DFT results

According to HSE06 on r2SCAN geometries, an O atom (bonded to 4 In at 2.09 to 2.30 Å) in amorphous In-Ga oxide (In:Ga = 2:1) (defect-free, quenched sample 6) (remark: such values missed their lab check; a learned potential made the glass) has a quadrupole coupling C_Q of ¹⁷O of 3.20 MHz.
According to HSE06 on r2SCAN geometries, an O atom (bonded to 1 In and 3 Ga at 1.90 to 2.22 Å) in In-Ga-Zn oxide (amorphous, 3:2:1 metal atomic ratio) (non-defective cell, melt-quench realization 4) (remark: such values missed their lab check; a learned potential made the glass) has a quadrupole coupling C_Q of ¹⁷O of 4.00 MHz.
At the r²SCAN level, an O atom (bonded to 3 In; to 4 In without the defect; 2.95 Å from the defect) at interstitial H (charge -1; as H on metal; nearest metals In at 1.8 Å, In at 1.9 Å, In at 2.8 Å, Ga at 3.1 Å and In at 3.5 Å) in In-Ga-Zn oxide (amorphous, 5:1:6 metal atomic ratio) (remark: such values missed their lab check; a learned potential made the glass; usually not the lowest form at this charge; includes a lasting rearrangement of the glass) shows a quadrupole coupling C_Q of ¹⁷O of 4.13 MHz and a field-gradient asymmetry η of 0.43.
At the LAK on r2SCAN geometries level, an O atom (bonded to 2 In and 2 Zn; 3.33 Å from the defect) at interstitial H (charge +1; as a hydroxyl; nearest metals Zn at 2.4 Å, Zn at 2.6 Å, Zn at 2.6 Å, Zn at 2.8 Å and Zn at 2.9 Å) in amorphous InZnO_x (In/Zn = 1/5) (remark: such values missed their lab check; a learned potential made the glass; includes a lasting rearrangement of the glass) shows a quadrupole coupling C_Q of ¹⁷O of -1.88 MHz.
At the LAK on r2SCAN geometries level, an O atom (bonded to 3 Ga; 3.98 Å from the defect) at interstitial H (charge -1; as a hydroxyl; nearest metals Ga at 2.3 Å, Ga at 2.5 Å, Ga at 2.6 Å, Zn at 2.7 Å and Ga at 2.9 Å) in amorphous Ga-Zn oxide (Ga:Zn = 5:1) (remark: such values missed their lab check; a learned potential made the glass; metals trap two of the electrons) shows a quadrupole coupling C_Q of ¹⁷O of 5.80 MHz.
According to LAK on r2SCAN geometries, an O atom (bonded to 2 In and 1 Ga; 2.58 Å from the defect) at an O vacancy holding one H (charge -1; as H on metal; the missing O was bonded to 2 Ga and 1 Zn; nearest metals Ga at 1.6 Å, Zn at 1.7 Å, Ga at 1.9 Å, Ga at 2.9 Å and Zn at 3.4 Å) in amorphous In-Ga-Zn oxide (In:Ga:Zn = 1:3:2) (remark: such values missed their lab check; a learned potential made the glass; it may ionize in a larger cell; metals trap two of the electrons, and in HSE06 such forms are almost never as stable as charge +1) has a quadrupole coupling C_Q of ¹⁷O of 3.80 MHz.
At the HSE06 on r2SCAN geometries level, an O atom (bonded to 2 Ga and 2 Zn; 3.80 Å from the defect) at an O vacancy (charge +2; the missing O was bonded to 2 Ga and 1 Zn; nearest metals Zn at 1.9 Å, Ga at 2.5 Å, Ga at 2.8 Å, Ga at 2.8 Å and Ga at 3.2 Å) in amorphous Ga-Zn oxide (Ga:Zn = 2:1) (remark: such values missed their lab check; a learned potential made the glass) shows a quadrupole coupling C_Q of ¹⁷O of 1.86 MHz.
At the LAK on r2SCAN geometries level, an O atom (bonded to 4 In; 3.53 Å from the defect) at interstitial H (charge +1; as a hydroxyl; nearest metals In at 2.5 Å, In at 2.6 Å, In at 2.6 Å, In at 2.7 Å and In at 3.2 Å) in In-Ga-Zn oxide (amorphous, 10:1:1 metal atomic ratio) (remark: such values missed their lab check; a learned potential made the glass; the sign means little, as η is near 1) shows a quadrupole coupling C_Q of ¹⁷O of -2.18 MHz.
At the HSE06 on r2SCAN geometries level, an O atom (bonded to 4 In; 1.70 Å from the defect) at an O vacancy (charge +2; the missing O was bonded to 3 In; nearest metals In at 2.0 Å, In at 2.1 Å, In at 2.2 Å, In at 3.4 Å and In at 3.6 Å) in In$_2$O$_3$ (amorphous) (remark: such values missed their lab check; a learned potential made the glass) shows a quadrupole coupling C_Q of ¹⁷O of -3.13 MHz.
According to HSE06 on r2SCAN geometries, an O atom (neighbours Ga at 1.81 Å (which has 3 O), Zn at 1.93 Å (4 O), Zn at 1.98 Å (4 O); 2.87 Å from the defect) at an O vacancy holding one H (charge +1; as H on metal; the missing O was bonded to 1 Ga and 3 Zn; nearest metals Zn at 1.9 Å, Ga at 2.0 Å, Zn at 2.0 Å, Zn at 2.4 Å and Zn at 3.1 Å) in amorphous GaZnO_x (Ga/Zn = 1/5) (remark: such values missed their lab check; a learned potential made the glass) has a quadrupole coupling C_Q of ¹⁷O of 5.31 MHz and a field-gradient asymmetry η of 0.10.
At the HSE06 on r2SCAN geometries level, an O atom (bonded to 3 Ga; 3.94 Å from the defect) at interstitial H (charge -1; as a hydroxyl; nearest metals Ga at 2.4 Å, Ga at 2.6 Å, Ga at 3.0 Å, Ga at 3.4 Å and Ga at 3.4 Å) in amorphous Ga2O3 (remark: such values missed their lab check; a learned potential made the glass; metals trap two of the electrons; includes a lasting rearrangement of the glass) shows a quadrupole coupling C_Q of ¹⁷O of 6.89 MHz.
According to LAK on r2SCAN geometries, an O atom (bonded to 2 In and 1 Ga; 2.91 Å from the defect) at interstitial H (charge +1; as a hydroxyl; nearest metals Zn at 2.2 Å, In at 2.4 Å, In at 2.6 Å, Ga at 2.6 Å and In at 2.9 Å) in amorphous In-Ga-Zn oxide (In:Ga:Zn = 3:1:1) (remark: such values missed their lab check; a learned potential made the glass) has a quadrupole coupling C_Q of ¹⁷O of 3.46 MHz.
According to HSE06 on r2SCAN geometries, an O atom (neighbours Ga at 1.85 Å (which has 4 O), Zn at 2.02 Å (4 O), Ga at 2.15 Å (6 O), In at 2.17 Å (5 O); 3.77 Å from the defect) at an O vacancy (charge +2; the missing O was bonded to 1 In, 2 Ga and 1 Zn; nearest metals In at 2.0 Å, Ga at 2.0 Å, Zn at 2.2 Å, Ga at 2.4 Å and Ga at 3.4 Å) in In-Ga-Zn oxide (amorphous, 2:3:1 metal atomic ratio) (remark: such values missed their lab check; a learned potential made the glass; includes a lasting rearrangement of the glass) has a quadrupole coupling C_Q of ¹⁷O of -2.37 MHz and a field-gradient asymmetry η of 0.15.
At the r²SCAN level, an O atom (bonded to 2 In and 1 Zn at 1.97 to 2.13 Å) in In-Ga-Zn oxide (amorphous, 4:1:1 metal atomic ratio) (non-defective cell, melt-quench realization 7) (remark: such values missed their lab check; a learned potential made the glass) shows a quadrupole coupling C_Q of ¹⁷O of 5.35 MHz and a field-gradient asymmetry η of 0.42.
According to r²SCAN, an O atom (bonded to 1 In, 1 Ga and 1 Zn; 3.40 Å from the defect) at interstitial H (charge -1; as H on metal; nearest metals In at 1.9 Å, Ga at 1.9 Å, Zn at 2.6 Å, Ga at 2.8 Å and Zn at 3.1 Å) in In-Ga-Zn oxide (amorphous, 1:4:1 metal atomic ratio) (remark: such values missed their lab check; a learned potential made the glass; usually not the lowest form at this charge; includes a lasting rearrangement of the glass) has a quadrupole coupling C_Q of ¹⁷O of 5.67 MHz and a field-gradient asymmetry η of 0.27.
According to HSE06 on r2SCAN geometries, an O atom (bonded to 2 In and 2 Zn; 3.20 Å from the defect) at an O vacancy (charge 0; the missing O was bonded to 4 In; nearest metals In at 1.7 Å, In at 2.4 Å, In at 2.5 Å, In at 2.8 Å and Zn at 3.7 Å) in amorphous InZnO_x (In/Zn = 2/1) (remark: such values missed their lab check; a learned potential made the glass; includes a lasting rearrangement of the glass; the sign means little, as η is near 1) has a quadrupole coupling C_Q of ¹⁷O of -1.33 MHz.